Simulation summary

With PBE, we obtain for the Hf5CN4 (0 0 1) surface in I4/m (4.6 Å film) a DOS near EF (about ±0.2 eV) of 0.508 states/eV per atom.